amorphous gallium zinc oxide with an atomic Ga:Zn ratio of 5:1, Ga atom (neighbours O at 1.83, 1.85 and 1.87 Å; H at 1.61 Å; nearest metal Ga at 3.09 Å; 1.61 Å from the defect) at an O vacancy holding one H (charge 0; as H on metal; the missing O was bonded to 3 Ga; nearest metals Ga at 2.0 Å, Ga at 2.0 Å, Ga at 2.1 Å, Ga at 3.2 Å and Ga at 3.4 Å) | LAK on r²SCAN geometries (remark: not checked against measurements; a learned potential made the glass; it may ionize in a larger cell; the isotropic part lacks core polarization; this form is never the stable one in HSE06) | isotropic ⁶⁹Ga hyperfine coupling 246 MHz | principal ⁶⁹Ga hyperfine value (smallest in size) 236 MHz | principal ⁶⁹Ga hyperfine value (middle in size) 236 MHz | principal ⁶⁹Ga hyperfine value (largest in size) 266 MHz